## Al₂Co₃B₂ (No. 65), (010)-oriented surface, slab: large
learned potential, on a structure that it relaxed and DFT didn't results
oxygen adsorption energy predicted by a machine-learning interatomic potential on a structure optimised by the potential rather than by DFT: -1.738 eV